Calculated properties

DFT (PBEsol) gives the (110) surface of PdNi3 (Pmmm) (4.1 Å film) a mean nearest-neighbour distance of 2.429 Å, a film thickness (nucleus to nucleus) of 2.246 Å and a shortest interatomic distance d_min of 2.391 Å. PBEsol+U gives V2InTlO6 (R3) (remark: doubtful) an electron effective mass m* of 2.85 mₑ. HSE06@PBE predicts that a (110)-oriented film of CdSe (~13 Å thick, outermost Se replaced by Te) has an ionization energy of 5.74 eV. MS2 gives a neutral arsenic-on-copper antisite in Cu2SrAs2 (I4/mmm) (25-atom cell, chemical potentials of the pure elements) (remark: doubtful: it includes the strain energy of another functional's geometry) a defect formation enthalpy ΔHf of 1.48 eV.